[HSE06 at r²SCAN's lattice] beta-silicon nitride, Si_N-Mg_Si, charge state -2, C1 symmetry, close to Cs (remark: further local modes may be missing): average distance between the defect Mg atom and 3 neighboring N atoms = 1.920 Å